Simulation summary

formula & space group & system & theory & refractive index at 193 nm on HSE06's bands & birefringence at 193 nm on HSE06's bands \\
\hline
LuBi₃O₆ & P2₁/c & wavelength: 193 & DFT-HSE06 & 2.70 & 0.175 \\